At the at 0 K, the Pockels tensor level, orpiment (As2S3) (space group P21/c) shows a largest clamped Pockels coefficient r of 0.00 pm/V, a clamped n³r over the permittivity along the field in the best direction of 0.00 pm/V and a largest clamped n³r of 0.00 pm/V.
At the r2SCAN meta-GGA level, MnFeAl4 (space group P4/mmm) shows a ratio of the second-greatest to the greatest of the three principal plasma energies of 1, a share of sunlight that a flat surface absorbs of 48 %, a plasmonic quality −ε1/ε2 at 1064 nm of 0.00, a reflectance at 1064 nm of 53 % and a contrast of the reflectance between polarisations at 1064 nm of 6 points.
According to r2SCAN meta-GGA, NpPd8 intermetallic (space group I4/mmm) has a density of 12.52 g/cm³, an energy above competing phases of -24 meV/atom, a cohesive energy of 4.51 eV/atom and a states at Fermi level of 0.62 per eV per atom.
At the HSE06 hybrid DFT level, InGaSeS2 (space group Cmc2_1) shows a theoretical band gap of 2.64 eV.